{"formula": "ZnO", "sg": "P63mc", "case": "basal 30° Shockley partial, Burgers vector 1/3⟨1-100⟩, line along ⟨11-20⟩, glide plane (0001), core structure: glide set, unreconstructed, dipole array with cores 15 Å apart", "xc": "DFT-r2SCAN", "remark": "not checked against measurements", "dislocation core energy per unit length (core radius rc = b), average of the O and Zn cores [eV/Å]": 0.228, "average line energy of the O- and Zn-terminated dislocation cores, sum of core, elastic strain and fault terms [eV/Å]": 0.402, "coefficient of ln(R/rc) in the elastic energy per unit length [eV/Å]": 0.082, "volume change per unit dislocation length, O/Zn core average [Å³/Å]": 0.8}
{"formula": "bare Ru(0001)", "case": "isopropoxodimethylaluminium adsorbed on a full inhibitor layer of aniline (bound by aniline → C6H6N* + ½ H2; 1.9 per nm²), 1.57 nm² cell", "xc": "rev-vdW-DF2//r2SCAN+rVV10", "remark": "not checked against measurements", "adsorption energy of the intact molecule, negative when bound [eV]": -1.65}
{"formula": "bare (111) surface of cubic bixbyite In2O3", "case": "C atom (in C5H7O2; bonded to O and 2 C; one of 2 alike) of reacted acetylacetone (enol) (split into C5H7O2 (on In) and H (on O)), at a coverage of 0.56/nm²", "xc": "PBEsol ΔSCF on r2SCAN+rVV10 geometries", "remark": "other products may be lower; less sure, as electrons probably drifted into a level that the hole pulls down", "C 1s core-electron binding energy (CEBE) from the adsorbate-free substrate's vacuum level on a scale anchored to one measured line [eV]": 292.13}
{"formula": "W_S point defect in 1L Janus WSSe (2H), free-standing", "xc": "dielectric-dependent range-separated hybrid r2SCAN", "remark": "such values missed their lab check", "double donor level (2+/+) above Ev [eV]": -0.22, "double donor level (2+/+) below Ec [eV]": 2.98, "Fermi-level position of the +2/+1 charge-state transition, with the vacuum level as zero [eV]": -6.34, "donor level (+/0) above Ev [eV]": 1.07, "donor level (+/0) below Ec [eV]": 1.70, "Fermi-level position of the +1/0 charge-state transition, with the vacuum level as zero [eV]": -5.05}
{"formula": "an O vacancy near the interface of amorphous Al2O3 on amorphous InGaZn4O7", "case": "6.7 Å into the amorphous InGaZn4O7 from interface 2, total charge 0, reaction: the O vacancy + H2 → 2 H on its cations", "xc": "HISS", "remark": "one path at one site in one model; not checked against measurements", "barrier for the forward reaction [eV]": 0.91}
{"formula": "AlN(10-10) fully covered with Al-NH2 and N-H groups (one NH2 per top Al, one H per top N)", "case": "surface N atom (bonded to 2 H and Al, and to Hf of the adsorbate; donating an H bond to N; 0.1 Å above the adsorbate-free surface's top heavy atom) beside the adsorbed product of the step N-H* + Hf(NMe2)4 → N-Hf(NMe2)3* + HNMe2, at a coverage of 1.08/nm²", "xc": "PBEsol ΔSCF on r2SCAN+rVV10 geometries", "remark": "its lab check passed, but had no case like this; the product may have lower forms", "N 1s core-electron binding energy (CEBE) from the adsorbate-free substrate's vacuum level on a scale anchored to one measured line [eV]": 402.19, "N 1s binding energy shift relative to the substrate peak [eV]": 1.25}
{"formula": "vacancy on the O sublattice at the 180° ferroelectric domain wall on (010) in polar orthorhombic (Pca2₁) HfO2", "case": "with the tetragonal pattern kept and the polar layers in register, at -1% biaxial strain across the polar axis, charge +2, defect at (0.25, 0.75, 0.25) of the non-polar parent's cell, 3-fold O site, one defect per 53 Å² of wall, wall moving with oxygen staying in its cation tetrahedron", "xc": "LDA on r2SCAN+rVV10 geometries", "remark": "not checked against measurements; the wall slides freely from some places; uncorrected for its images' field, which can attract the wall", "overall activation energy for the domain wall to cross the defect, easier direction [eV]": 0.829, "overall energy barrier for the domain wall to pass the defect, harder direction [eV]": 0.852}
{"formula": "gas-phase dissociative electron attachment e⁻ + HfCp(OMe) → Hf(OMe) + Cp⁻", "xc": "B2GP-PLYP-D3(BJ)//ωB97X-D3(BJ)", "remark": "not checked against measurements", "thermodynamic threshold energy at 0 K [eV]": 2.56}
{"formula": "OH-covered Cu2O(100) (5.6 bridging OH per nm²), a model for native Cu oxide", "case": "reaction C6H6N* + H2O → aniline + OH* at a full inhibitor layer of aniline (bound by aniline + OH* → C6H6N* + H2O; 4.2 per nm²), surface cell area 1.43 nm²", "xc": "rev-vdW-DF2//r2SCAN+rVV10", "remark": "r2SCAN+rVV10 missed its lab check on layers' densities and losses; a higher saddle may lie on the way; an unconfirmed saddle; the top comes before the co-reactant splits", "activation barrier from the adsorbed state [eV]": 1.27, "transition-state energy relative to the separated reactants [eV]": 0.88}
{"formula": "the first transition state in the aqueous oxidation of the Si-Si bond of SiF-Si across the dimer of a nine-atom cage cut from Si(100) and capped with H (a cluster model of silicon) by peracetic acid", "case": "3 further explicit waters, etchant at 1 mol/L, multistep oxidation; at this point: Si-O forms and H transfer", "xc": "ωB97M-V/SMD//B3LYP-D4", "Si-Si Wiberg bond order (bond to the leaving group)": 0.90, "intrinsic atomic orbital partial charge on the central silicon atom [e]": 0.69, "IAO-derived partial atomic charge on the Si being displaced [e]": -0.01, "Wiberg bond order of the Si–O bond being formed": 0.27}
{"formula": "monoclinic HfO2 (P21/c) alloyed with Al and Nb at 6.25% and 6.25% of the metal sites, respectively", "case": "εxx = εyy = +2% referred to the polar phase's (001) plane, this phase's own lowest-energy orientation, one SQS realization, Hf28Al2Nb2O64", "xc": "DFT-r2SCAN", "remark": "not checked against measurements", "average clamped static dielectric constant": 18.9, "εr,⊥ (static, clamped), long axis and twofold axis in the film's plane": 21.3, "ε∞ (mean)": 4.59, "smallest principal component of the clamped static dielectric tensor": 15.8, "intermediate principal value of the clamped static dielectric tensor": 19.4, "highest principal component of the static clamped-strain permittivity": 21.4}
{"formula": "pseudomorphic Zn on Os(0001)", "case": "3 monolayers", "xc": "r2SCAN+rVV10", "work function, φ [eV]": 4.54, "shortest distance between the first layer and substrate Os atoms [Å]": 2.68, "Bader charge q per atom, first atomic layer [e]": 0.15, "absolute value of the Hirshfeld-projected spin moment per atom, top layer [μB]": 0.00}
{"formula": "amorphous InGaO_x (In/Ga = 1/5)", "case": "O atom (neighbours Ga at 1.94 Å (which has 3 O), Ga at 1.97 Å (5 O), In at 2.22 Å (6 O), In at 2.34 Å (5 O); 2.84 Å from the defect) at an O vacancy (charge +1; the missing O was bonded to 1 In and 2 Ga; nearest metals Ga at 1.5 Å, Ga at 2.5 Å, In at 2.6 Å, In at 3.4 Å and Ga at 3.6 Å)", "xc": "LAK on r2SCAN geometries", "remark": "a learned potential made the glass; this form is never the stable one in HSE06", "s-projected atomic spin population (PAW sphere) [electrons]": 0.008, "p component of the local spin magnetization in the PAW sphere [electrons]": 0.047}
{"formula": "ordered Hf0.5Zr0.5O2", "sg": "Pc", "case": "defect pair of an Al-on-Hf substitution and an O vacancy defect, ferroelectric orthorhombic phase with alternating (001) planes of Hf and Zr, q = -1, at the O site neighboring 2 Hf at 2.13–2.25 Å and 2 Zr at 2.13–2.26 Å", "xc": "DFT-r2SCAN", "remark": "such values missed their lab check, which had only other elements; the frozen core may make Hf's shifts 10 to 20% too large", "defect-induced change in the 4f binding energy of one hafnium atom 2.7 Å from the center of the defect (initial-state model, relative to the perfect crystal) [eV]": -0.69}
{"formula": "zinc-blende Ge0.5Si0.5", "case": "H interstitial, ordered structure, +1 charge state, defect concentration 1×10²⁰ cm⁻³, electron-phonon scattering neglected", "xc": "HSE06 (partly with r2SCAN force constants) + T-matrix and Boltzmann transport", "remark": "the same calculation in r2SCAN missed its lab check on dopants that give free carriers; the real, disordered material conducts heat much less well; rough, as an atom is too loosely held to be harmonic", "mean defect-induced phonon scattering rate at 0.5 THz [ns⁻¹]": 0.0019, "mean defect-induced phonon scattering rate at 1 THz [ns⁻¹]": 0.033, "mean defect-induced phonon scattering rate at 1.5 THz [ns⁻¹]": 0.28, "mean defect-induced phonon scattering rate at 2 THz [ns⁻¹]": 9.6, "mean defect-induced phonon scattering rate at 3 THz [ns⁻¹]": 48, "mean defect-induced phonon scattering rate at 4 THz [ns⁻¹]": 17}
{"formula": "alpha-quartz SiO2", "sg": "P3221", "case": "C on O's site next to C on O's site, charge -1, C1 symmetry, local vibrational mode: the 2nd highest of 2, shared by the defect's C and C, in a phonon gap", "xc": "DFT-r2SCAN", "fraction of the mode's kinetic energy on the other of the two defect C atoms": 0.50, "mode kinetic energy fraction on one of the two defect C atoms": 0.20, "higher of the kinetic energy distribution (KED) fractions for the 2 silicon atoms 1.80 Å from the defect's carbon": 0.14, "higher of the kinetic energy distribution (KED) fractions for the 2 silicon atoms 1.82 Å from the defect's carbon": 0.05, "kinetic energy fraction of the mode localized on the smaller contributor of the 2 Si neighbors at 1.82 Å from the defect C": 0.03, "kinetic energy fraction of the mode localized on the smaller contributor of the 2 Si neighbors at 1.80 Å from the defect C": 0.02}